Calculated properties

Crystal & Space group & System & Method & Remark & Result \\
\hline
beta-O3Te & - & electron self-trapping & r²SCAN & no self-trapped carrier was found & self-trapping energy EST 0.00 eV \\
wurtzite MgTe & P63mc & self-trapped electron & r2SCAN+rVV10 & no self-trapped carrier was found & self-trapping energy EST 0.00 eV \\
Ca2O7Ta2 & C2/m & hole trapped by its own lattice distortion & r²SCAN & - & self-trapping energy EST 0.75 eV; Et − Ev 2.12 eV; strain energy of the distorted lattice 1.37 eV; hopping activation energy Ea 0.43 eV \\
C6H4CsNO3 & P21/c & hole trapped by its own lattice distortion & r2SCAN+rVV10 & - & self-trapping energy EST 0.43 eV; Et − Ev 0.99 eV; strain energy of the distorted lattice 0.56 eV; hopping activation energy Ea 0.16 eV \\